monoclinic Au4MnCu [P2/m] by hybrid DFT (HSE06) (remark: doubtful: the cell and its end members may not have kept one structure) => energy of mixing from Au2Cu and Au2Mn in the I4/mmm structure 18.46 meV/atom